{"compound": "Sc4AlAs3Se3", "space_group": "Pmm2", "method": "DFT-HSE06", "remark": "doubtful: it includes the strain energy of another functional's geometry", "energy of mixing from Al5As3Se3 and Sc5As3Se3 in the Pmm2 structure [meV/atom]": 0.358}